Calculated properties

Ca substituting for Ga at the (110) antiphase boundary in As1 Ga1 (space group F-43m, No. 216) (after a lateral shift from the ideal structure, charge state -1) was studied in PBEsol on rescaled r²SCAN geometries (VASP) (remark: not checked against measurements; the reference site may not be converged), where its E<sub>seg</sub> at the site nearest the fault plane, negative for binding equals 0.764 eV and its E<sub>seg</sub> at the most stable site near the fault, negative for binding equals -0.241 eV.

Within RPBE on rescaled rev-vdW-DF2 geometries, substitutional Ge on the Ni site 0.7 Å below the Ni-terminated δ-Ni<sub>2</sub>Si(100) surface (b < a < c setting, Ge relaxes off-site) (remark: the same calculation in rev-vdW-DF2 missed its lab check on pure metals; reference state: a host atom moved far off its site) is found to have a ΔE<sub>seg</sub> (this site minus the equivalent site at 3.8 Å depth) of -1.42 eV.

Mg solute atom at an Os lattice site near the I2 SF on (0001) of Os (space group P6<sub>3</sub>/mmc, No. 194) was studied in r²SCAN (remark: not checked against measurements; the reference site may not be converged), where its E<sub>seg</sub> at the site nearest the fault plane, negative for binding equals -0.676 eV.

Within PBEsol on rescaled r²SCAN geometries (VASP), C_Si at the (0001) double Shockley stacking fault (2SSF) of type (6,2) in C1 Si1 (space group P6<sub>3</sub>mc, No. 186) (4H polytype, Zhdanov notation read towards the Si face, charge state 0) (remark: not checked against measurements) is found to have a segregation energy E<sub>seg</sub> from a cubic site in the bulk to the site nearest the stacking-fault plane (negative values indicate attraction) of 0.013 eV.

Within PBEsol on r²SCAN geometries, substitutional Os on the Mo site at the maximum of the generalized stacking fault energy (GSFE) curve for 1/2[11-1] slip on the (112) plane in Mo (space group Im-3m, No. 229) (remark: not checked against measurements) is found to have an E<sub>seg</sub> at the site nearest the fault plane, negative for binding of -0.586 eV.

Be on Al's site at the prismatic stacking fault on (11-20) in AlN (space group P63mc) (with a shift of 1/2[1-101], charge -1) was studied in PBEsol on r²SCAN geometries (remark: not checked against measurements), where its E<sub>seg</sub> at the site nearest the fault plane, negative for binding equals -0.124 eV.

P on N's site at the coherent twin boundary on (111) in BN (space group F-43m) (a rotation twin, charge 0) was studied in HSE06 on r²SCAN geometries (remark: not checked against measurements), where its E<sub>seg</sub> at the site nearest the fault plane, negative for binding equals -0.100 eV.

Within HSE06 on r²SCAN geometries (VASP), Se on P's site at the intrinsic stacking fault on (111) in InP (space group F-43m) (charge +1) (remark: not checked against measurements; uncertain by about 0.005 eV from the potential step across the fault) is found to have a dopant segregation energy at the site closest to the fault plane, taken from the side of the polar fault with the lower dopant energy, negative values meaning segregation is favored of 0.011 eV and a dopant segregation energy at the most favorable site near the fault, taken from the side of the polar fault with the lower dopant energy, negative values meaning segregation is favored of -0.007 eV.

Within r²SCAN (VASP), Hf substituting for Ag at an intrinsic stacking fault (ISF) on (111) in Ag (space group Fm-3m, No. 225) (remark: not checked against measurements) is found to have an E<sub>seg</sub> at the site nearest the fault plane, negative for binding of 0.027 eV and an E<sub>seg</sub> at the most stable site near the fault, negative for binding of 0.006 eV.

Within RPBE on r²SCAN geometries, Pb on Ru's site at the coherent twin boundary on (111) in Ru (space group Fm-3m) (remark: not checked against measurements; the reference site may not be converged) is found to have an E<sub>seg</sub> at the site nearest the fault plane, negative for binding of 0.553 eV and an E<sub>seg</sub> at the most stable site near the fault, negative for binding of -0.039 eV.

Within HSE06 on r²SCAN geometries, interstitial Cu at the coherent twin boundary on (111) in ZnSe (space group F-43m) (a rotation twin, charge +1) (remark: not checked against measurements) is found to have a minimum segregation energy over sites in the planar fault, for the side of the polar fault on which the defect has the lower energy, negative if bound to the fault of -0.001 eV and a dopant segregation energy at the most favorable site near the fault, taken from the side of the polar fault with the lower dopant energy, negative values meaning segregation is favored of -0.004 eV.

one copper atom incorporated on the cobalt sublattice of CoSi at 0.9 Å below the Co/Si-terminated (100) face was studied in RPBE on rescaled rev-vdW-DF2 geometries (remark: the same calculation in rev-vdW-DF2 missed its lab check on pure metals), where its ΔE<sub>seg</sub> (this site minus the equivalent site at 4.3 Å depth) equals -0.36 eV.

Ge substituting for Al at the (111) antiphase boundary in Al3 Sc1 (space group Pm-3m, No. 221) (rigid-body shift (1/2)[1-10]) was studied in r²SCAN (VASP) (remark: not checked against measurements), where its E<sub>seg</sub> at the site nearest the fault plane, negative for binding equals -0.191 eV and its change in the fault energy per 1% of sites (of the Al sites, estimated for a dilute random solution) equals -8.2 mJ/m².

Cu on Zn's site at the I2 stacking fault on (0001) in ZnO (space group P63mc) (charge -1) was studied in PBEsol on r²SCAN geometries (remark: not checked against measurements; the charge may not stay on the guest), where its dopant segregation energy at the site closest to the fault plane, taken from the side of the polar fault with the lower dopant energy, negative values meaning segregation is favored equals 0.030 eV and its dopant segregation energy at the most favorable site near the fault, taken from the side of the polar fault with the lower dopant energy, negative values meaning segregation is favored equals 0.013 eV.

As on N's site at the I2 stacking fault on (0001) in GaN (space group P63mc) (charge 0) was studied in r²SCAN (remark: not checked against measurements), where its E<sub>seg</sub> at the site nearest the fault plane, negative for binding equals -0.104 eV and its Δγ per 1% of sites (dilute random solution estimate) equals -2.6 mJ/m².

Within PBEsol on rescaled r²SCAN geometries (VASP), Al substituting for Si at an intrinsic stacking fault (ISF) on (111) in Si (space group Fd-3m, No. 227) (q = 0, impurity together with the carrier it contributes, as at high dopant concentration) (remark: not checked against measurements) is found to have an E<sub>seg</sub> at the site nearest the fault plane, negative for binding of -0.126 eV.

Within PBEsol on r²SCAN geometries, Zn substituting for Al at the (110) antiphase boundary in Al1 As1 (space group F-43m, No. 216) (after a lateral shift from the ideal structure, charge state -1) (remark: not checked against measurements; the reference site may not be converged) is found to have an E<sub>seg</sub> at the site nearest the fault plane, negative for binding of 0.030 eV and an E<sub>seg</sub> at the most stable site near the fault, negative for binding of -0.057 eV.

Mn substituting for Ga at the (111) coherent twin boundary in Ga1 P1 (space group F-43m, No. 216) (ortho-twin, in the -1 charge state) was studied in PBEsol on r²SCAN geometries (remark: not checked against measurements), where its dopant segregation energy at the site closest to the fault plane, taken from the side of the polar fault with the lower dopant energy, negative values meaning segregation is favored equals -0.014 eV.

Within PBEsol on rescaled r²SCAN geometries (VASP), As substituting for P at the (111) coherent twin boundary in B1 P1 (space group F-43m, No. 216) (ortho-twin, in the 0 charge state) (remark: not checked against measurements) is found to have an E<sub>seg</sub> at the site nearest the fault plane, negative for binding of -0.046 eV.

Within PBEsol on r²SCAN geometries, vanadium on the tantalum sublattice at the γ<sub>us</sub> configuration for (110) slip by 1/2[1-11] in Ta (space group Im-3m, No. 229) (remark: not checked against measurements; this method finds another magnetic state) is found to have an E<sub>seg</sub> at the site nearest the fault plane, negative for binding of -0.039 eV and an E<sub>seg</sub> at the most stable site near the fault, negative for binding of -0.012 eV.

Within PBEsol on r²SCAN geometries, Pd on Rh's site at the intrinsic stacking fault on (111) in Rh (space group Fm-3m) (remark: not checked against measurements) is found to have an E<sub>seg</sub> at the site nearest the fault plane, negative for binding of -0.025 eV.

Within r²SCAN, Ta on Hf's site at the I2 stacking fault on (0001) in Hf (space group P63/mmc) (remark: not checked against measurements) is found to have an E<sub>seg</sub> at the site nearest the fault plane, negative for binding of -0.185 eV.

Y substituting for W at the (112) coherent twin boundary in W (space group Im-3m, No. 229) was studied in PBEsol on r²SCAN geometries (remark: not checked against measurements; the reference site may not be converged), where its E<sub>seg</sub> at the site nearest the fault plane, negative for binding equals -0.175 eV and its E<sub>seg</sub> at the most stable site near the fault, negative for binding equals -0.232 eV.

Within PBEsol on r²SCAN geometries, Ru substituting for Au at an intrinsic stacking fault (ISF) on (111) in Au (space group Fm-3m, No. 225) (remark: not checked against measurements; this method finds another magnetic state) is found to have an E<sub>seg</sub> at the site nearest the fault plane, negative for binding of 0.138 eV and an E<sub>seg</sub> at the most stable site near the fault, negative for binding of 0.014 eV.

Be solute atom at an Zr lattice site near the I2 SF on (0001) of Zr (space group P6<sub>3</sub>/mmc, No. 194) was studied in r²SCAN (remark: not checked against measurements), where its E<sub>seg</sub> at the site nearest the fault plane, negative for binding equals -0.114 eV and its E<sub>seg</sub> at the most stable site near the fault, negative for binding equals -0.133 eV.

Manganese replacing ruthenium at the fault corresponding to the peak of the [001](110) GSFE curve of Al1 Ru1 (space group Pm-3m, No. 221) was studied in RPBE on r²SCAN geometries (remark: not checked against measurements; the straight path's top, though a path that relaxes sideways is lower), where its E<sub>seg</sub> at the site nearest the fault plane, negative for binding equals 0.081 eV and its E<sub>seg</sub> at the most stable site near the fault, negative for binding equals -0.070 eV.

Within HSE06 on r²SCAN geometries, As on Te's site at the intrinsic stacking fault on (111) in ZnTe (space group F-43m) (charge -1) (remark: not checked against measurements) is found to have a dopant segregation energy at the site closest to the fault plane, taken from the side of the polar fault with the lower dopant energy, negative values meaning segregation is favored of 0.036 eV and a dopant segregation energy at the most favorable site near the fault, taken from the side of the polar fault with the lower dopant energy, negative values meaning segregation is favored of 0.021 eV.

Si substituting for As at the (111) coherent twin boundary in As1 In1 (space group F-43m, No. 216) (ortho-twin, in the -1 charge state) was studied in PBEsol on r²SCAN geometries (remark: not checked against measurements), where its dopant segregation energy at the site closest to the fault plane, taken from the side of the polar fault with the lower dopant energy, negative values meaning segregation is favored equals 0.023 eV and its dopant segregation energy at the most favorable site near the fault, taken from the side of the polar fault with the lower dopant energy, negative values meaning segregation is favored equals 0.006 eV.

Within PBEsol on r²SCAN geometries, substitutional Zr on the Cu site at the maximum of the generalized stacking fault energy (GSFE) curve for 1/2[1-10] slip on the (110) plane in Cu (space group Fm-3m, No. 225) (remark: not checked against measurements; the reference site may not be converged) is found to have an E<sub>seg</sub> at the site nearest the fault plane, negative for binding of -0.323 eV.

Fe substituting for Ga at the (111) coherent twin boundary in Ga1 Sb1 (space group F-43m, No. 216) (ortho-twin, in the 0 charge state) was studied in r²SCAN (remark: not checked against measurements), where its E<sub>seg</sub> at the site nearest the fault plane, negative for binding equals -0.028 eV and its Δγ per 1% of sites (dilute random solution estimate) equals -0.5 mJ/m².

Within r²SCAN, Au on Pt's site at the coherent twin boundary on (111) in Pt (space group Fm-3m) (remark: not checked against measurements) is found to have an E<sub>seg</sub> at the site nearest the fault plane, negative for binding of -0.029 eV and an E<sub>seg</sub> at the most stable site near the fault, negative for binding of -0.032 eV.

Within PBEsol on r²SCAN geometries, W substituting for Ir at the (111) coherent twin boundary in Ir (space group Fm-3m, No. 225) (remark: not checked against measurements; the reference site may not be converged) is found to have an E<sub>seg</sub> at the site nearest the fault plane, negative for binding of -0.106 eV and an E<sub>seg</sub> at the most stable site near the fault, negative for binding of -0.126 eV.